First-principles data

## Ta (tantalum) (space group Im-3m, cubic), one helium atom captured by a single vacancy, He next to 14 Ta
r2SCAN+rVV10 on rescaled r2SCAN geometries results
remark: not checked against measurements
ZPE-uncorrected E_bind(He_i–vacancy) with attraction taken as positive: 1.50 eV
zero-point-corrected vacancy binding energy E_bind of interstitial He (ZPE from r2SCAN, positive when binding is favorable): 1.54 eV

## RhSi (space group Pnma), He trapped at a vacancy of Rh, He next to 6 Si and 4 Rh
DFT (r2SCAN) results
remark: not checked against measurements
ZPE-uncorrected E_bind(He_i–vacancy) with attraction taken as positive: 2.23 eV
interstitial He–vacancy binding energy including zero-point energy (positive = attractive): 2.26 eV

## Mo3Al (space group Pm-3n, cubic), He at a vacancy trap on the Mo sublattice, He next to 10 Mo and 4 Al
DFT (r2SCAN) results
remark: not checked against measurements
ZPE-uncorrected E_bind(He_i–vacancy) with attraction taken as positive: 3.59 eV
interstitial He–vacancy binding energy including zero-point energy (positive = attractive): 3.60 eV

## Ni3Al (space group Pm-3m), He trapped at a vacancy of Ni, He next to 4 Al and 8 Ni
PBEsol on rescaled r2SCAN geometries results
remark: not checked against measurements; run without spin, though r2SCAN would give the crystal moments
ZPE-uncorrected E_bind(He_i–vacancy) with attraction taken as positive: 2.17 eV
zero-point-corrected vacancy binding energy E_bind of interstitial He (ZPE from r2SCAN, positive when binding is favorable): 2.14 eV